Formula; System; Functional; Remark; Result
MgCp2 adsorbed on α-cristobalite SiO2(101) with 4.9 single silanols per nm²; molecular adsorbate, areal density 0.61 nm⁻²; HSE06-D3//r²SCAN+rVV10; "the same calculation in r2SCAN+rVV10 missed its lab check; partly dissociated, with a bond stretched by over 18%"; adsorption energy, defined as E(adsorbate/surface) − E(surface) − E(free adsorbate) -0.92 eV
atomic Cl adsorbed on bare bixbyite In2O3(111); coverage of 0.56 nm⁻²; HSE06-D3//r²SCAN+rVV10; not checked against measurements; "adsorption energy, defined as E(adsorbate/surface) − E(surface) − E(free adsorbate) -1.94 eV; binding energy relative to ½ Cl₂ (negative = more stable than ½ Cl₂) -0.63 eV"
amorphous Al₂O₃ bearing 7.2 OH per nm², with adsorbed Si₂H₆; molecular adsorbate, areal density 0.90 nm⁻²; RPBE-D3//r²SCAN+rVV10; "not checked against measurements; one small patch, and a learned potential made the glass; the surface is metastable, as it has a lower form"; adsorption energy, defined as E(adsorbate/surface) − E(surface) − E(free adsorbate) -0.57 eV
RuCp2 adsorbed on amorphous HfO2 with 6.7 F per nm²; coverage 0.84 per nm², intact; RPA+rSE@PBEsol//r²SCAN+rVV10; "not checked against measurements; one small patch, and a learned potential made the glass; the surface is metastable, as it has a lower form"; adsorption energy, defined as E(adsorbate/surface) − E(surface) − E(free adsorbate) -1.07 eV